Calculations on a (112)-oriented tetragonal Al4CoFe2 surface (I4/mmm, #139) with r2SCAN yield a surface energy σ of 1.88 J/m2.
With r2SCAN, we obtain for a (100)-oriented triclinic W8CaBa7N24 surface (P1, #1) (remark: may be polar) a surface energy σ of 0.84 J/m2.